DFT results

| Crystal | Space group | Theory | Result |
|---|---|---|---|
| Al3O4F | No. 9 | DFT-HSE06 | theoretical Eg 7.40 eV |
| Th2Ni7 | No. 166 | DFT-r2SCAN | saturation magnetic polarisation Js 0.061 T; DOS spin polarization at EF -42 % |